Task: estimate the HSE06 result for Cr substituting for Cu (site 2 of 3) in gamma-CuMoO4 (space group P-1) (1 in 6) (remark: doubtful: the cell isn't fully relaxed).
Answer: substitution energy E_sub -3.31 eV

Q: What does AM05 give for a neutral rhodium vacancy defect (Vac_{Rh}) (next to 2 Ni and 10 Rh) in Rh₇Ni (space group Fm-3m) (cell size N_atoms = 32)?
A: The N(E) within ~0.4 eV of EF is 1.523 states/eV per atom, the spin polarisation near the Fermi level is -1.04 % and the largest on-site spin moment is 0.666 μB.

Q: What does N12 give for a neutral Pt vacancy in PtNi2Si3 (space group R3m) (24-atom cell)?
A: The N(E) within ~0.4 eV of EF is 0.406 states/eV per atom.

Q: What does EAM (force field) give for AgAuAl (space group Fmm2)?
A: The enthalpy of mixing ΔH_mix from the I4/mmm end members Au₂Al and Ag₂Al is 3.557 meV/atom.

Q: What does AM05 give for a neutral gallium-on-aluminum antisite defect (Ga_{Al}) in Mg₃GaAlN₄ (space group Cc) (pure-element reservoirs, 36-atom supercell) (remark: doubtful: it includes the strain energy of another functional's geometry)?
A: The formation energy is 1.78 eV.

Task: estimate the PBEsol result for the Hg₂Zn₃Se₂Te₃ (11-20) surface (space group R3m) (6.5 Å thick layer).
Answer: surface formation energy 0.29 J/m2

Q: What does HSE06 give for the (11-20) surface of Rb3OI (space group P63/mmc) (7.7 Å film)?
A: The CBM depth below vacuum is 0.99 eV.

Q: What does HSE06 give for the LaCu₂P₂ (100) surface (space group I4/mmm) (7.7 Å thick layer) (remark: doubtful: it includes the strain energy of another functional's geometry)?
A: The surface formation energy is 1.10 J/m2.